Computed values

| Compound | Symmetry | Method | Result |
|---|---|---|---|
| delta-MoN | P63mc | PBE | average DOS within approximately ±0.4 eV of the Fermi level 0.386 states/eV per atom |
| ordered W0.5Mo0.5Te2 | P21/m | PBE+D3(BJ) | V/N 24.4 Å³/atom |